LDA+U run on Cu2SnHfO4 [No. 8] finished: electronic density of states near the Fermi level (within about 0.2 eV) = 0.104 states/eV per atom